When the 193Ir Mössbauer effect in tetragonal BiGaIr₂Nb₂ (I-42d, #122) is calculated with r²SCAN, the quadrupole splitting (Ir) is -2.85 mm/s, the field gradient Vzz (Ir) is -16.9 ×10²¹ V/m² and the field gradient's asymmetry (Ir) is 0.77.

We ran r²SCAN on orthorhombic AuCaY₂ (Cmcm, #63) and found that its field gradient Vzz (Au) is 28.0 ×10²¹ V/m², its field gradient's asymmetry (Au) is 0.77, its quadrupole coupling size (Au) is 370 MHz and its highest NQR line (Au) is 203 MHz.

We ran r2SCAN + spin-orbit coupling on tetragonal Fe₂MnRh₉ (P4/mmm, #123) and found that its orbital moments (spins along c, Mn) is 0.021 μB, its orbital moments (spins along c, Fe) is 0.060 μB, its orbital moments (spins along a, Mn) is 0.024 μB and its orbital moments (spins along a, Fe) is 0.061 μB.

We ran r2SCAN+rVV10 on rhombohedral Ga₄InSb₅ (R3m, #160) and found that its rms displacement along one axis at 0 K (In) is 0.044 Å, its rms displacement along one axis at 0 K (Ga) is 0.046 Å and its rms displacement along one axis at 0 K (Sb) is 0.040 Å.

When YPb₂ on top of Si(111) is calculated with r2SCAN with HSE06 band edges (remark: this method failed its lab check), the electron barrier is 0.47 eV and the hole barrier is 0.65 eV.

When Mg4Au2In (R-3m) is calculated with r²SCAN, the field gradient Vzz (Au) is 1.48 ×10²¹ V/m², the field gradient's asymmetry (Au) is 0.00, the quadrupole coupling size (Au) is 19.6 MHz and the highest NQR line (Au) is 9.78 MHz.

We ran r²SCAN on Ge2B2O5 (P1) and found that its rms displacement at 298 K (Ge, a) is 0.095 Å, its rms displacement at 298 K (Ge, b) is 0.096 Å, its rms displacement at 298 K (Ge, c) is 0.085 Å, its rms displacement at 298 K (B, a) is 0.087 Å, its rms displacement at 298 K (B, b) is 0.090 Å and its rms displacement at 298 K (B, c) is 0.075 Å.

When orthorhombic Al₃CaIr₂ (Cmcm, #63) is calculated with r²SCAN, the field gradient Vzz (Ir) is -30.7 ×10²¹ V/m² and the field gradient's asymmetry (Ir) is 0.00.